Calculated properties

Calculations on Mn on the Y site in Y3ScO6 in R-3, #148 (16.7% Mn) with HSE yield a unit-cell parameter a of 9.265 Å, a c lattice constant of 10.77 Å, an average distance from the impurity site to the 6 nearest atoms of 2.158 Å and a ΔV/V (per-atom volumes) of -4.085 %. With r²SCAN, we obtain for WMoGe2Si2 in Amm2 a unit-cell parameter a of 4.616 Å, a unit-cell parameter b of 4.621 Å and a c lattice constant of 7.992 Å.